Simulation summary

| Formula | Space group | Case | Functional | Result |
|---|---|---|---|---|
| sodium indium sulfide (NaInS$_2$) | #164 | - | DFT-r2SCAN | mean electronic relative permittivity 5.354; long-wavelength refractive index (mean over directions) 2.314; birefringence (extraordinary less ordinary index) -0.319 |
| Hf-Ta-Nb-Au compound HfTaNbAu | #216 | - | DFT-r2SCAN | electron-phonon coupling constant λ 0.507; electrons' mean free path at 300 K 3.427 nm |
| ordered Cd$_{0.75}$Hg$_{0.25}$S | #160 | - | DD-r2SCANH | calculated smallest direct gap 1.755 eV |
| TiNBr | #59 | on the lattice of HfNBr | HSE06+D3(BJ) | calculated band gap 1.39 eV |
| magnesium aluminum hafnium nitride (MgAl$_2$HfN$_4$) | #10 | - | DFT-PBEsol | volume 9.6 Å³ per atom |
| copper tungsten selenide (CuWSe$_4$) | #13 | - | mTASK | calculated band gap 0.00 eV |
| La-Al compound La$_3$Al$_2$ | #71 | - | DFT-HSE06 | energy of formation -0.40 eV per atom |
| V-Mo-Cr compound V$_2$MoCr | #216 | +3% biaxial strain in the (001) plane | DFT (LDA) | density of states within about 0.2 eV of the Fermi level 0.857 states/eV per atom; mean Fermi velocity 4.969 10⁵ m/s; energy relative to the unstrained cell 31.20 meV/atom; mean in-plane stress, positive in tension 12.59 GPa |